Computed values

O substituting for N at the Σ13 (510)[001] symmetric tilt grain boundary in rock-salt TiN, substituting for N 2.5 Å from the boundary plane, one solute atom per 0.91 nm² by r2SCAN (remark: not checked against measurements) -> E_seg relative to a substitutional site in bulk TiN (negative if bound) -0.44 eV